[MACE-MPA-0 (machine-learned potential)] rhombohedral Al₇P₄As₃ (R3m): formation enthalpy = -0.56 eV atom⁻¹
[HSE06] hexagonal ZrHfGa₄ (P6/mmm) (remark: doubtful: it includes the strain energy of another functional's geometry): formation enthalpy = -0.47 eV atom⁻¹
[MACE-MPA-0 (machine-learned potential)] monoclinic Ca₄Ni₄Ga (C2/m): formation enthalpy = -0.27 eV atom⁻¹
[r2SCAN+rVV10] monoclinic YAuGa (C2/m): formation enthalpy = -0.90 eV atom⁻¹
[GGA-PBEsol] tetragonal Hf₅RhCo₄ (P4/mmm): formation enthalpy = -0.47 eV atom⁻¹
[r2SCAN+rVV10] monoclinic Cd₂Hg₂Se₃S (Pm) (remark: doubtful: it includes the strain energy of another functional's geometry): formation enthalpy = -0.46 eV atom⁻¹
[rev-vdW-DF2] hexagonal TaCu₅ (P-62m): formation enthalpy = 0.08 eV atom⁻¹
[r²SCAN] tetragonal PbGeAs₂ (P-4m2): formation enthalpy = 0.16 eV atom⁻¹
[GGA-PBEsol] orthorhombic KRb₃I₄ (Cmmm): formation enthalpy = -1.63 eV atom⁻¹
[GGA-PBEsol] trigonal Hf₆GeAs₂ (P3): formation enthalpy = -0.77 eV atom⁻¹
[r2SCAN+D3(BJ)] monoclinic BiIn₂GaTe₆ (Cm): formation enthalpy = -0.32 eV atom⁻¹
[GGA-PBEsol] Al3P2As (C2/m), C2/m order: formation enthalpy = -0.32 eV atom⁻¹